ALD surface step HCOOH* + F* → HCOO* + HF* on Mo(110) with 10.7 nm⁻² of preadsorbed F, A = 1.12 nm²; rev-vdW-DF2 (remark: the layer has a lower arrangement that the search missed; the layer rearranges into a higher form than its reference, and a lower one may exist); O-H distance in the transition state (breaking bond): 1.17 Å; H-F distance in the transition state (forming bond): 1.21 Å; magnitude of the transition state's imaginary frequency (rigid slab): 308 cm-1; net Bader charge on the adsorbate in the transition state: -1.20 e; zero-point correction to the forward barrier: -0.09 eV
amorphous ternary oxide containing indium and zinc in a mole ratio of 1 to 2, Zn atom (bonded to 4 O at 1.98 to 2.06 Å), pristine structure from quench run 1; HSE06 on r2SCAN geometries (remark: such values missed their lab check; a learned potential made the glass); quadrupole coupling C_Q of ⁶⁷Zn: 18.7 MHz
amorphous SiO2 with one OH group to six Si (modelled as Si36O75H6), reaction Si-OH + NH3 → Si-NH2 + H2O of one molecule with one Si-OH bond, at one 1.61 Å bond picked for a low transition state, with the attacked Si bonded to 4 O, and the leaving O to 1 H and 1 Si at an angle of 131° to the bond; r2SCAN on r2SCAN+rVV10 geometries (remark: not checked against measurements; the glass is a bond-switching model); energy of the molecule beside the bond before it reacts (relative to the free gas and the empty glass): -0.12 eV
the gas-phase dissociative ionization e⁻ + AcOEt → CH3CHOC(O)CH3⁺ + H + 2 e⁻, parent molecule: ethyl acetate; PBE0-D3(BJ)//ωB97X-D3(BJ); thermochemical threshold energy at 0 K: 10.67 eV
amorphous SiO2 with 4.1 OH per nm², (tert-butyl)(dimethylamino)dimethylsilane adsorbed, 1.45 nm² cell; transition-state theory on ωB97M-V//r2SCAN+rVV10 (remark: not checked against measurements; one patch of a glass that a learned potential made; the slab has a lower form); Arrhenius activation energy of molecular desorption (250 °C): 0.95 eV; log10 of the rate constant of molecular desorption in s⁻¹ (150 °C): 8.0; log10 of the rate constant of molecular desorption in s⁻¹ (250 °C): 10.2; log10 of the rate constant of molecular desorption in s⁻¹ (350 °C): 11.7; log10 of the rate constant of molecular desorption in s⁻¹ (450 °C): 12.7
4H-silicon carbide, F–C defect pair (F_i–C_i), 4H polytype, charge -2, spin 1/2, about Cs symmetry, nucleus: Si with 5 C at 1.90 to 1.93 Å, 1.93 Å from the atom with the most spin; DFT-HSE06 (remark: the isotropic part lacks core polarization); principal ²⁹Si hyperfine value (smallest in size): 46.7 MHz; principal ²⁹Si hyperfine value (middle in size): 55.1 MHz; principal ²⁹Si hyperfine value (largest in size): 58.7 MHz
dissociation of adsorbed AlH3(N(CH3)3) into adsorbed AlH3 and adsorbed N(CH3)3 on Al/Rh-terminated RhAl(110); rev-vdW-DF2 (remark: this method puts whole depositions too far uphill); reaction energy (each species adsorbed separately): 0.31 eV
a-In–Ga–Zn–O with cation ratio In:Ga:Zn = 1:2:1, metal with the most spin at an O vacancy (charge +1); LAK on r2SCAN geometries (remark: not checked against measurements; a learned potential made the glass; the isotropic part lacks core polarization; such forms are almost never the stable ones; some sites aren't minima in HSE06); isotropic ⁶⁹Ga hyperfine coupling (mean over 24 sites where that is Ga): 2119 MHz; isotropic ⁶⁹Ga hyperfine coupling (lowest of 24 sites where that is Ga): 739 MHz; isotropic ⁶⁹Ga hyperfine coupling (highest of 24 sites where that is Ga): 3916 MHz; scatter (1σ) of the isotropic ⁶⁹Ga hyperfine coupling (over 24 sites where that is Ga): 1012 MHz